the reaction SiCH3* + H* → CH4* + Si* on Ir(111) was studied in rev-vdW-DF2 (remark: this method missed its lab check), where its activation energy E_a (reference: reactants adsorbed separately) equals 2.16 eV. the H2O(a) + O(a) → 2 OH(a) step on the CoSi(100) slab with both Co and Si in the terminating layer was studied in RPBE//rev-vdW-DF2 (remark: a lower minimum lies just before the saddle; the top lies below the separated reactants or products), where its activation energy E_a (reference: reactants adsorbed separately) equals -0.01 eV. Within rev-vdW-DF2, the surface step CH2CHCHO* + O* → CH2CHCO* + OH* on the (0001) face of ruthenium (remark: this method missed its lab check) is found to have an activation energy E_a (reference: reactants adsorbed separately) of 1.44 eV. the surface reaction acac(ads) + O(ads) → CH3C(O)CHC(CH2)O(ads) + OH(ads) on Rh(111) (acac: acetylacetonate) was studied in r²SCAN+rVV10//rev-vdW-DF2 (remark: the same calculation in rev-vdW-DF2 missed its lab check; the slab's lower magnetic state isn't used), where its activation energy E_a (reference: reactants adsorbed separately) equals 1.10 eV. Within optB88-vdW//rev-vdW-DF2, the surface reaction between MoO2Br2* and AlH3* giving AlH3Br* and MoO2Br* on molybdenum (110) (remark: the same calculation in rev-vdW-DF2 missed its lab check; the path may rise further; only an estimate, as no saddle converged) is found to have an activation energy E_a (reference: reactants adsorbed separately) of 0.83 eV. the reaction Al(CH3CH(CH2)CH3)2* + RhF6* → Al(CH3CH(CH2)CH3)2F* + RhF5* on Al/Rh-terminated RhAl(110) was studied in r²SCAN+rVV10//rev-vdW-DF2 (remark: the same calculation in rev-vdW-DF2 missed its lab check; a lower minimum lies just before the saddle; further bonds break past the saddle; the top lies below the separated reactants or products), where its activation energy E_a (reference: reactants adsorbed separately) equals -1.28 eV. Within optB88-vdW//rev-vdW-DF2, the formation of Ir(CH2CHCH2)2* and CH3CHCH2* from Ir(CH2CHCH2)3* and H* on the Si-terminated (011) facet of IrSi (unit cell with b < a < c) (remark: the same calculation in rev-vdW-DF2 missed its lab check; DFT didn't follow the whole path) is found to have an activation energy E_a (reference: reactants adsorbed separately) of 0.97 eV. Within optB88-vdW//rev-vdW-DF2, the surface step CH2CN* + O* → CHCN* + OH* on the (110) face of tungsten (remark: the same calculation in rev-vdW-DF2 missed its lab check) is found to have an activation energy E_a (reference: reactants adsorbed separately) of 1.70 eV. the conversion of SiF* + H* to HF* + Si* over δ-Ni2Si(100) with Ni termination (b the shortest axis, c the longest) was studied in RPBE//rev-vdW-DF2, where its activation energy E_a (reference: reactants adsorbed separately) equals 2.05 eV. the reaction ScHCp2* + H* → ScCp2* + H2* on Al/Sc-terminated Al3Sc(111) was studied in RPBE//rev-vdW-DF2 (remark: only an estimate, as no saddle converged), where its activation energy E_a (reference: reactants adsorbed separately) equals 1.01 eV. the MoO2(NH)Br(a) + H(a) → MoO2(NH)(a) + HBr(a) step on a β-Mo2N(001) slab with both Mo and N in the terminating layer was studied in optB88-vdW//rev-vdW-DF2 (remark: the same calculation in rev-vdW-DF2 missed its lab check; the program warned about an electronic state; only an estimate, as no saddle converged), where its activation energy E_a (reference: reactants adsorbed separately) equals 2.82 eV. Within r²SCAN+rVV10//rev-vdW-DF2, the reaction SiF* + H* → HF* + Si* on Ni/Si-terminated NiSi(010) (axes b < a < c) (remark: the same calculation in rev-vdW-DF2 missed its lab check) is found to have an activation energy E_a (reference: reactants adsorbed separately) of 2.54 eV. the reaction of adsorbed NH2 with adsorbed O to give adsorbed NH and adsorbed OH on Al-terminated γ-TiAl(110) was studied in RPBE//rev-vdW-DF2 (remark: the saddle has no imaginary mode on a rigid slab; a lower minimum lies just before the saddle), where its activation energy E_a (reference: reactants adsorbed separately) equals 1.14 eV. Within rev-vdW-DF2, the elementary step MoCl4* + SiCl3* → MoCl3* + SiCl4* on Si-terminated tetragonal MoSi2(112) (remark: this method missed its lab check; the surface itself rearranges; only an estimate, as no saddle converged) is found to have an activation energy E_a (reference: reactants adsorbed separately) of 1.21 eV. Within RPBE//rev-vdW-DF2, the reaction NH3* + Cl* → NH2* + HCl* on Co/Si-terminated CoSi2(110) is found to have an activation energy E_a (reference: reactants adsorbed separately) of 1.28 eV. the surface step Ni(CO)4* + O* → Ni(CO)3* + CO2* on the (111) face of nickel was studied in optB88-vdW//rev-vdW-DF2 (remark: the same calculation in rev-vdW-DF2 missed its lab check; the barrier may be far too high, as the path may not begin at the reactant's lowest pose; only an estimate, as no saddle converged; a reactant or product has no intact minimum), where its activation energy E_a (reference: reactants adsorbed separately) equals 1.02 eV. the RuF5* + Al* -> RuF4* + AlF* step on the Al-terminated RuAl(100) slab was studied in optB88-vdW//rev-vdW-DF2 (remark: the same calculation in rev-vdW-DF2 missed its lab check; the saddle is only one stage's, and another may be higher; DFT didn't follow the whole path), where its activation energy E_a (reference: reactants adsorbed separately) equals 0.28 eV. Within rev-vdW-DF2, the surface reaction of acac ligands with adsorbed H2O to adsorbed Hacac and OH on Pt(111) (Hacac: acetylacetone (enol), acac: acetylacetonate) (remark: this method missed its lab check; the top lies below the separated reactants or products) is found to have an activation energy E_a (reference: reactants adsorbed separately) of 0.23 eV. the reaction NH* + O* → OH* + N* on Cu(111) was studied in RPBE//rev-vdW-DF2, where its activation energy E_a (reference: reactants adsorbed separately) equals 1.50 eV. the surface reaction NH3(ads) + Cl(ads) → NH2(ads) + HCl(ads) on Hf/N-terminated HfN(100) was studied in RPBE//rev-vdW-DF2 (remark: the program warned about an electronic state; freeing the products takes more than this barrier; a lower minimum lies just before the saddle; a reactant or product has no intact minimum), where its activation energy E_a (reference: reactants adsorbed separately) equals 2.15 eV. the reaction of TiBr4* with H* to form TiBr3* and HBr* on Si-terminated C49-TiSi2(021) (cell with a < c < b) was studied in r²SCAN+rVV10//rev-vdW-DF2 (remark: the same calculation in rev-vdW-DF2 missed its lab check; probably too high; only an estimate, as no saddle converged), where its activation energy E_a (reference: reactants adsorbed separately) equals 0.76 eV. Within r²SCAN+rVV10//rev-vdW-DF2, the reaction Al(CH3)2* + CuCl* → Al(CH3)2Cl* + Cu* on the Al-terminated θ-CuAl2(001) surface (remark: the same calculation in rev-vdW-DF2 missed its lab check; the saddle is only one stage's, and another may be higher; a lower minimum lies just before the saddle; DFT didn't follow the whole path) is found to have an activation energy E_a (reference: reactants adsorbed separately) of 0.16 eV. Within RPBE//rev-vdW-DF2, the surface reaction NH3(ads) + O(ads) → NH2(ads) + OH(ads) on Al/Ni-terminated NiAl(110) is found to have an activation energy E_a (reference: reactants adsorbed separately) of 0.91 eV. Within rev-vdW-DF2, the reaction Ti(CH3)Cl2* + AlH3Cl* → TiH(CH3)Cl2* + AlH2Cl* on Al-terminated Al3Ti(110) (remark: this method missed its lab check) is found to have an activation energy E_a (reference: reactants adsorbed separately) of 0.28 eV. Within optB88-vdW//rev-vdW-DF2, the reaction Si2H6* + Br* → SiH3SiH2* + HBr* on Si-terminated TaSi2(10-12) (remark: the same calculation in rev-vdW-DF2 missed its lab check; an adsorbate has partly split) is found to have an activation energy E_a (reference: reactants adsorbed separately) of 1.34 eV. the reaction Si2H6* + F* → SiH3SiH2* + HF* on Si-terminated NbSi2(10-12) was studied in rev-vdW-DF2 (remark: this method missed its lab check), where its activation energy E_a (reference: reactants adsorbed separately) equals 1.51 eV. Within optB88-vdW//rev-vdW-DF2, the conversion of adsorbed Al(CH3)2BrCl and adsorbed TaBr4 into adsorbed Ta(CH3)Br4 and adsorbed Al(CH3)BrCl on Al-terminated Al3Ta(110) (remark: the same calculation in rev-vdW-DF2 missed its lab check; only an estimate, as no saddle converged) is found to have an activation energy E_a (reference: reactants adsorbed separately) of 2.00 eV. Within RPBE//rev-vdW-DF2, the reaction Co(tmeda)Cl* + Al(CH3)2Cl2* → Co(tmeda)(CH3)Cl* + Al(CH3)Cl2* on Al/Co-terminated CoAl(110) (tmeda: tetramethylethylenediamine) (remark: a bond is so stretched that an adsorbate may be little more than its pieces; a pose with a barely broken bond is lower; the barrier may be far too high, as the path may not begin at the reactant's lowest pose; only an estimate, as no saddle converged) is found to have an activation energy E_a (reference: reactants adsorbed separately) of 2.87 eV.